Calculations on a neutral native cadmium interstitial (Cd_i) in AgCd3PS6 (space group Cc, no. 9) (44-site supercell, all Δμ = 0 relative to the elemental phases) with r²SCAN+D4 yield a formation enthalpy of 1.0 eV.
With r2SCAN, we obtain for neutral antisite magnesium on the silicon sublattice (Mg_Si) (5-fold site) in Sr2MgPd4Si3 (space group P-4m2, no. 115) (40-site supercell, all Δμ = 0 relative to the elemental phases) a formation enthalpy of 0.5 eV.
Calculations on a neutral vacancy on the phosphorus sublattice (V_P) (site 3 of 5) in In4Ga2P5As (space group Cm, no. 8) (36-site supercell, all Δμ = 0 relative to the elemental phases) with LDA (remark: doubtful: it includes the strain energy of another functional's geometry) yield a formation enthalpy of 2.4 eV.
Calculations on a neutral Sb-on-Al antisite (next to 4 As) in Al6As5Sb (space group C222) (24-atom cell, from the pure elements) with LDA (remark: doubtful: it includes the strain energy of another functional's geometry) yield a formation enthalpy of 2.4 eV.
With SevenNet-l3i5 (machine-learned potential), we obtain for the neutral nitrogen interstitial (N_i) in MnPd14Ga (space group P4/mmm, no. 123) (32-site supercell, all Δμ = 0 relative to the elemental phases) a formation enthalpy of 0.7 eV.
Calculations on a neutral native fluorine interstitial (F_i) in NaSrVF6 (space group P312, no. 149) (27-site supercell, all Δμ = 0 relative to the elemental phases) with r²SCAN+D3(BJ) yield a formation enthalpy of -2.4 eV.
With PBEsol, we obtain for a neutral P-on-Sb antisite in Ca2Sc2Sb2P (space group I4/mmm) (35-atom cell, from the pure elements) a formation enthalpy of 0.2 eV.
With HSE06, we obtain for the neutral helium interstitial (He_i) in ordered CdS0.5Se0.5 (space group I-42d, no. 122) (40-site supercell, all Δμ = 0 relative to the elemental phases) a formation enthalpy of 0.5 eV.
Calculations on a neutral vacancy on the selenium sublattice (V_Se) (site 3 of 3) in a sheet of ordered HfPtS1.5Se2.5 (36-site supercell, all Δμ = 0 relative to the elemental phases) with r²SCAN+SOC (remark: doubtful: it includes the strain energy of another functional's geometry) yield a formation enthalpy of 1.7 eV.
Calculations on a neutral vacancy on the ruthenium sublattice (V_Ru) (site 2 of 2) in Ru2Ni3CuAl6 (space group P4mm, no. 99) (48-site supercell, all Δμ = 0 relative to the elemental phases) with HSE06 (remark: doubtful: it includes the strain energy of another functional's geometry) yield a formation enthalpy of 1.8 eV.
Calculations on a neutral native lanthanum interstitial (La_i) in BaLaBi (space group I4/mmm, no. 139) (30-site supercell, all Δμ = 0 relative to the elemental phases) with PBEsol yield a formation enthalpy of 1.6 eV.
Calculations on a neutral vacancy on the indium sublattice (V_In) in ordered YIn0.5Al0.5N2 (space group Pm, no. 6) (32-site supercell, all Δμ = 0 relative to the elemental phases) with HSE06 (remark: doubtful: it includes the strain energy of another functional's geometry) yield a formation enthalpy of 5.6 eV.
With SG4, we obtain for a neutral H interstitial in CsPd2F5 (space group C2/c) (32-atom cell, from the pure elements) (remark: doubtful: it includes the strain energy of another functional's geometry) a formation enthalpy of -0.6 eV.
Calculations on a neutral Ni-on-Al antisite (next to 6 Al, 2 Co, 2 Ir and 4 Ni) in IrCoNi4Al6 (space group I4mm) (24-atom cell, from the pure elements) with r2SCAN yield a formation enthalpy of 1.6 eV.
With OFR2, we obtain for neutral antisite gold on the bismuth sublattice (Au_Bi) in MgAu5Bi (space group P4/mmm, no. 123) (28-site supercell, all Δμ = 0 relative to the elemental phases) (remark: doubtful: it includes the strain energy of another functional's geometry) a formation enthalpy of 0.5 eV.
Calculations on neutral antisite copper on the rhodium sublattice (Cu_Rh) (8-fold site) in Rh3CuAl2 (space group P4/mmm, no. 123) (24-site supercell, all Δμ = 0 relative to the elemental phases) with PBEsol yield a formation enthalpy of 0.4 eV.